Relaxed structures from a DFT study of the etch step (*N)2SiF2 + HF(g) + HF(g) → (*N)SiF3 + *NH + HF(g) (HF breaking the Si-N back bond, with a second HF as the proton's relay; once the site has reacted with 1 HF) on amorphous Si3N4 with 4.3 NH2 and 4.3 NH per nm²

They can include metastable forms, forms that only their symmetry keeps from distorting, and reference structures, such as a clean host or a free molecule. Many lattices were held, and may come from another functional. Learned potentials proposed many of the starting structures, and made any amorphous part.

A slab (4 F, 29 H, 45 N and 31 Si atoms), relaxed in r2SCAN+rVV10 with the first 39 atoms held:
109
Lattice="10.7284 0 0 0.5929 10.8538 0 0 0 25" pbc="T T F"
H 2.188 4.547 6
H 5.754 2.33 6.18
H 10.494 4.261 6.169
H 3.997 7.335 6.398
H 6.981 8.052 6.418
H 3.483 2.948 6.589
H 6.258 10.457 6.727
H 5.228 4.859 6.786
Si 1.007 4.577 6.898
H 1.956 8.568 7.009
H 10.335 1.802 7.179
N 3.734 6.919 7.282
Si 5.192 1.868 7.478
N 3.711 2.662 7.536
N 8.811 6.255 7.483
H 2.967 10.382 7.474
N 5.474 0.144 7.553
H 8.732 0.884 7.606
H 11.187 8.916 7.608
N 0.959 6.191 7.706
Si 7.428 7.49 7.714
N 8.138 0.096 7.828
Si 4.791 5.75 7.882
Si 2.231 7.385 7.867
N 10.335 8.554 8.019
N 1.193 3.546 8.275
Si 10.277 6.88 8.401
N 3.258 10.443 8.433
Si 10.619 2.415 8.501
N 6.178 6.616 8.522
Si 6.697 0.455 8.707
N 6.376 2.136 8.839
Si 2.889 3.427 8.774
Si 9.291 9.658 8.783
Si 8.696 4.95 8.914
N 7.897 8.588 8.904
N 9.094 3.269 8.985
N 3.942 4.813 9.137
N 2.371 7.853 9.543
Si 2.255 0.784 9.638
N 0.541 1.152 9.576
Si 3.504 9.257 9.626
Si 7.471 3.046 9.837
N 9.812 5.964 9.792
N 7.272 4.75 9.865
N 3.054 2.268 10.007
N 4.998 8.62 9.992
Si 6.662 8.91 10.054
Si 6.445 6.206 10.212
N 7.112 10.532 10.344
N 9.658 10.455 10.295
Si 3.948 5.093 10.825
N 3.452 10.551 10.825
Si 10.496 0.285 10.879
Si 1.984 7.088 11.126
N 7.099 7.567 11.079
N 5.029 6.287 11.244
N 2.325 5.334 11.331
N 7.706 2.553 11.47
Si 10.047 5.791 11.454
Si 8.441 10.342 11.513
Si 3.716 2.443 11.582
N 4.687 3.788 11.564
Si 4.713 7.936 11.605
N 1.003 9.777 11.678
N 0.407 7.091 11.787
N 10.528 4.142 11.861
N 4.789 1.265 12.192
N 10.2 1.387 12.15
N 3.058 8.018 12.162
Si 4.51 10.66 12.211
Si 9.331 2.853 12.309
Si 1.455 4.172 12.332
N 8.989 8.888 12.402
H 5.149 3.988 12.453
N 8.719 6.007 12.508
Si 7.951 7.518 12.548
Si 10.678 8.63 12.475
N 5.4 9.237 12.517
Si 6.469 1.812 12.565
N 2.319 2.688 12.642
N 7.398 0.415 12.885
Si 2.195 9.436 12.892
H 10.206 0.909 13.045
H 8.962 5.679 13.447
N 3.217 10.745 13.428
H 5.76 9.044 13.451
H 7.92 10.723 13.733
Si 2.24 1.486 13.89
N 6.146 2.88 13.861
H 1.874 5.936 13.927
N 0.918 8.87 13.906
N 9.021 3.08 13.972
N 1.498 4.987 14.003
N 7.094 7.629 14.052
H 6.961 3.292 14.301
H 6.644 6.774 14.362
H 5.416 2.621 14.513
H 9.389 3.878 14.484
H 0.519 5.122 14.452
H 8.959 2.263 14.562
F 0.867 1.579 14.676
H 2.085 4.491 14.672
H 0.948 8.293 14.744
H 7.665 7.972 14.816
F 3.305 1.956 14.991
F 9.964 5.505 15.045
H 10.715 6.421 15.787
F 0.672 7.026 16.162

A slab (4 F, 29 H, 45 N and 31 Si atoms), relaxed in r2SCAN+rVV10 with the first 39 atoms held:
109
Lattice="10.7284 0 0 0.5929 10.8538 0 0 0 25" pbc="T T F"
H 2.188 4.547 6
H 5.754 2.33 6.18
H 10.494 4.261 6.169
H 3.997 7.335 6.398
H 6.981 8.052 6.418
H 3.483 2.948 6.589
H 6.258 10.457 6.727
H 5.228 4.859 6.786
Si 1.007 4.577 6.898
H 1.956 8.568 7.009
H 10.335 1.802 7.179
N 3.734 6.919 7.282
Si 5.192 1.868 7.478
N 3.711 2.662 7.536
N 8.811 6.255 7.483
H 2.967 10.382 7.474
N 5.474 0.144 7.553
H 8.732 0.884 7.606
H 11.187 8.916 7.608
N 0.959 6.191 7.706
Si 7.428 7.49 7.714
N 8.138 0.096 7.828
Si 4.791 5.75 7.882
Si 2.231 7.385 7.867
N 10.335 8.554 8.019
N 1.193 3.546 8.275
Si 10.277 6.88 8.401
N 3.258 10.443 8.433
Si 10.619 2.415 8.501
N 6.178 6.616 8.522
Si 6.697 0.455 8.707
N 6.376 2.136 8.839
Si 2.889 3.427 8.774
Si 9.291 9.658 8.783
Si 8.696 4.95 8.914
N 7.897 8.588 8.904
N 9.094 3.269 8.985
N 3.942 4.813 9.137
N 2.371 7.853 9.543
Si 2.269 0.788 9.634
N 0.55 1.152 9.571
Si 3.495 9.254 9.632
Si 7.462 3.058 9.824
N 9.814 5.96 9.784
N 7.266 4.753 9.856
N 3.071 2.265 10.001
N 4.995 8.627 9.993
Si 6.656 8.913 10.047
Si 6.438 6.21 10.212
N 7.117 10.534 10.342
N 9.664 10.463 10.291
Si 3.931 5.089 10.832
N 3.454 10.558 10.827
Si 10.516 0.271 10.864
Si 1.991 7.067 11.146
N 7.085 7.576 11.074
N 5.024 6.282 11.239
N 2.32 5.322 11.364
Si 10.053 5.783 11.444
N 7.716 2.593 11.484
Si 8.446 10.332 11.503
Si 3.713 2.441 11.587
N 4.701 3.781 11.556
Si 4.722 7.934 11.606
N 0.999 9.779 11.696
N 10.521 4.129 11.826
N 0.397 7.092 11.769
N 10.227 1.388 12.131
N 4.803 1.263 12.201
Si 9.366 2.85 12.172
N 3.065 8.029 12.152
Si 4.511 10.656 12.216
N 8.986 8.885 12.389
H 5.104 4.019 12.46
Si 1.446 4.183 12.46
N 8.696 5.999 12.452
Si 7.939 7.519 12.542
Si 10.677 8.615 12.474
N 5.411 9.238 12.521
Si 6.468 1.818 12.565
N 2.338 2.667 12.642
N 7.434 0.436 12.875
Si 2.203 9.424 12.894
H 10.125 0.875 13.001
H 8.724 5.543 13.359
N 3.224 10.734 13.433
H 5.708 9.024 13.473
H 7.885 10.712 13.694
Si 2.249 1.483 13.894
N 6.21 2.831 13.912
N 0.919 8.851 13.908
N 9.171 2.973 14
N 7.097 7.608 14.049
N 1.244 4.665 14.089
H 6.754 3.619 14.238
H 8.675 2.161 14.372
H 10.125 2.965 14.382
H 8.703 3.845 14.433
H 0.618 5.422 14.353
H 6.875 6.699 14.448
H 5.408 2.654 14.502
F 0.853 1.516 14.663
H 2.049 4.656 14.703
H 0.976 8.185 14.667
H 7.645 8.096 14.75
F 3.297 1.923 15.019
F 8.095 5.001 15.053
H 9.134 5.906 15.286
F 9.907 6.532 15.286

A slab (2 F, 27 H, 45 N and 31 Si atoms), relaxed in r2SCAN+rVV10 with the first 39 atoms held:
105
Lattice="10.7284 0 0 0.5929 10.8538 0 0 0 25" pbc="T T F"
H 2.188 4.547 6
H 5.754 2.33 6.18
H 10.494 4.261 6.169
H 3.997 7.335 6.398
H 6.981 8.052 6.418
H 3.483 2.948 6.589
H 6.258 10.457 6.727
H 5.228 4.859 6.786
Si 1.007 4.577 6.898
H 1.956 8.568 7.009
H 10.335 1.802 7.179
N 3.734 6.919 7.282
Si 5.192 1.868 7.478
N 3.711 2.662 7.536
N 8.811 6.255 7.483
H 2.967 10.382 7.474
N 5.474 0.144 7.553
H 8.732 0.884 7.606
H 11.187 8.916 7.608
N 0.959 6.191 7.706
Si 7.428 7.49 7.714
N 8.138 0.096 7.828
Si 4.791 5.75 7.882
Si 2.231 7.385 7.867
N 10.335 8.554 8.019
N 1.193 3.546 8.275
Si 10.277 6.88 8.401
N 3.258 10.443 8.433
Si 10.619 2.415 8.501
N 6.178 6.616 8.522
Si 6.697 0.455 8.707
N 6.376 2.136 8.839
Si 2.889 3.427 8.774
Si 9.291 9.658 8.783
Si 8.696 4.95 8.914
N 7.897 8.588 8.904
N 9.094 3.269 8.985
N 3.942 4.813 9.137
N 2.371 7.853 9.543
Si 2.256 0.785 9.637
N 0.539 1.15 9.578
Si 3.5 9.254 9.626
Si 7.468 3.049 9.831
N 9.808 5.969 9.785
N 7.273 4.751 9.868
N 3.061 2.263 10.001
N 4.998 8.622 9.993
Si 6.661 8.909 10.053
Si 6.442 6.206 10.21
N 9.663 10.441 10.303
N 7.116 10.531 10.347
Si 3.937 5.09 10.83
N 3.446 10.549 10.828
Si 10.495 0.292 10.884
Si 1.995 7.066 11.134
N 7.103 7.565 11.079
N 5.03 6.284 11.246
N 2.324 5.327 11.346
Si 10.074 5.773 11.439
N 7.704 2.561 11.47
Si 8.442 10.327 11.515
Si 3.707 2.442 11.584
N 4.692 3.781 11.555
Si 4.714 7.936 11.602
N 0.991 9.796 11.713
N 10.538 4.125 11.794
N 0.406 7.098 11.76
N 10.196 1.398 12.15
N 4.794 1.263 12.19
N 3.062 8.026 12.152
Si 4.509 10.659 12.21
Si 9.344 2.873 12.254
Si 1.444 4.178 12.424
N 8.989 8.874 12.422
Si 6.467 1.803 12.548
H 5.128 3.993 12.452
N 8.769 6.023 12.516
Si 7.952 7.505 12.548
Si 10.683 8.616 12.466
N 5.406 9.238 12.513
N 2.33 2.669 12.643
N 7.406 0.413 12.882
Si 2.209 9.432 12.884
H 10.145 0.917 13.042
H 8.652 5.344 13.262
N 3.226 10.735 13.436
H 5.746 9.055 13.454
H 7.912 10.719 13.727
Si 2.234 1.485 13.894
N 6.175 2.859 13.864
N 9.056 3.26 13.923
N 0.934 8.829 13.911
N 1.285 4.744 14.049
N 7.06 7.585 14.038
H 0.822 5.638 14.169
H 6.921 3.413 14.258
H 6.515 6.766 14.287
H 9.927 3.572 14.352
H 8.687 2.504 14.491
H 5.423 2.65 14.506
H 2.112 4.714 14.633
H 1.066 8.134 14.633
F 0.849 1.52 14.668
H 7.616 7.854 14.84
F 3.291 1.926 15.016

A slab (4 F, 29 H, 45 N and 31 Si atoms), relaxed in r2SCAN+rVV10 with the first 39 atoms held:
109
Lattice="10.7284 0 0 0.5929 10.8538 0 0 0 25" pbc="T T F"
H 2.188 4.547 6
H 5.754 2.33 6.18
H 10.494 4.261 6.169
H 3.997 7.335 6.398
H 6.981 8.052 6.418
H 3.483 2.948 6.589
H 6.258 10.457 6.727
H 5.228 4.859 6.786
Si 1.007 4.577 6.898
H 1.956 8.568 7.009
H 10.335 1.802 7.179
N 3.734 6.919 7.282
Si 5.192 1.868 7.478
N 3.711 2.662 7.536
N 8.811 6.255 7.483
H 2.967 10.382 7.474
N 5.474 0.144 7.553
H 8.732 0.884 7.606
H 11.187 8.916 7.608
N 0.959 6.191 7.706
Si 7.428 7.49 7.714
N 8.138 0.096 7.828
Si 4.791 5.75 7.882
Si 2.231 7.385 7.867
N 10.335 8.554 8.019
N 1.193 3.546 8.275
Si 10.277 6.88 8.401
N 3.258 10.443 8.433
Si 10.619 2.415 8.501
N 6.178 6.616 8.522
Si 6.697 0.455 8.707
N 6.376 2.136 8.839
Si 2.889 3.427 8.774
Si 9.291 9.658 8.783
Si 8.696 4.95 8.914
N 7.897 8.588 8.904
N 9.094 3.269 8.985
N 3.942 4.813 9.137
N 2.371 7.853 9.543
Si 2.256 0.784 9.638
N 0.542 1.152 9.574
Si 3.503 9.256 9.625
Si 7.471 3.045 9.837
N 9.813 5.964 9.795
N 7.271 4.75 9.866
N 3.054 2.268 10.007
N 4.996 8.618 9.987
Si 6.66 8.911 10.053
Si 6.444 6.207 10.213
N 7.11 10.533 10.343
N 9.656 10.461 10.292
Si 3.946 5.095 10.823
N 3.453 10.55 10.827
Si 10.497 0.282 10.874
Si 1.981 7.091 11.124
N 7.092 7.569 11.081
N 5.027 6.287 11.245
N 2.321 5.336 11.321
N 7.708 2.55 11.469
Si 10.047 5.793 11.46
Si 8.439 10.343 11.51
Si 3.715 2.445 11.582
N 4.684 3.791 11.564
Si 4.715 7.938 11.602
N 1.005 9.768 11.663
N 0.408 7.091 11.796
N 10.527 4.146 11.879
N 10.208 1.383 12.148
N 4.789 1.268 12.192
N 3.058 8.017 12.162
Si 4.513 10.661 12.212
Si 9.334 2.846 12.309
Si 1.458 4.181 12.336
N 8.986 8.886 12.385
H 5.15 3.988 12.452
N 8.716 6.015 12.509
Si 10.67 8.634 12.473
N 5.395 9.238 12.517
Si 6.47 1.81 12.565
N 2.318 2.694 12.644
Si 7.939 7.525 12.555
N 7.398 0.412 12.886
Si 2.199 9.444 12.879
H 10.202 0.904 13.042
H 8.895 5.609 13.426
H 5.815 9.049 13.43
N 3.215 10.751 13.424
H 7.92 10.714 13.73
Si 2.236 1.491 13.888
N 6.146 2.884 13.856
H 1.925 5.966 13.858
N 0.915 8.899 13.895
N 9.01 3.075 13.968
N 1.554 5.022 13.994
N 7.077 7.656 14.05
H 6.959 3.309 14.289
H 6.505 6.852 14.292
H 8.888 2.254 14.544
H 5.422 2.623 14.513
H 9.449 3.828 14.494
H 0.592 5.154 14.51
H 2.19 4.536 14.625
F 0.864 1.581 14.676
H 7.73 7.814 14.818
H 0.862 8.412 14.777
F 3.3 1.96 14.992
F 10.076 5.381 15.124
H 9.785 6.676 15.45
F 9.591 7.642 15.593
